Computed values

tetragonal Nb7V [I4/mmm] | r2SCAN | shear modulus 33.4 GPa | modulus of elasticity in tension 93.8 GPa | ν 0.40 | ρ 8.26 g cm⁻³ | B 161 GPa | Ranganathan–Ostoja-Starzewski anisotropy index 1.4
triclinic Cr6O11 [P-1] | r2SCAN+U | free-carrier plasma frequency 0.91 eV | square root of the mean-square Fermi velocity 1.02 ×10⁵ m/s | product of resistivity and mean free path 66.2 ×10⁻¹⁶ Ω m² | ħω_p,min 0.83 eV | Drude plasma energy (maximum over directions) 0.99 eV | ρλ product along the best axis 58.7 ×10⁻¹⁶ Ω m²
monoclinic CuHgGeF6 [C2] | r2SCAN | magnitude of the spin contribution to the copper magnetic moment in the presence of SOC 0.53 μB | total spin magnetic moment with spin-orbit coupling 0.59 μB per formula unit
tetragonal Cs2VCl6 [I4/mmm] | r2SCAN+U+rVV10 | volume per atom 28.7 Å3/atom
monoclinic Sc6As2S [C2/m] | r2SCAN | bulk modulus B_0 83 GPa
Na3NdEr2Te6 [C2/m] | r2SCAN+rVV10 | electron effective mass m* 0.45 mₑ
monoclinic YSnTe3 [C2/m] | r2SCAN+rVV10 | Te 5p orbital occupancy per atom 4.4 | E_F-referenced center of mass of the occupied Te 5p partial DOS -2.78 eV
Ca2Pd3CuAl4 [P-4m2] | r2SCAN | Fermi-level DOS projected onto Ca 3d orbitals (per eV per Ca atom) 0.44 | Fermi-level DOS projected onto Pd 4d orbitals (per eV per Pd atom) 0.20 | Fermi-level DOS projected onto Cu 3d orbitals (per eV per Cu atom) 0.098 | Fermi-level DOS projected onto Al 3p orbitals (per eV per Al atom) 0.57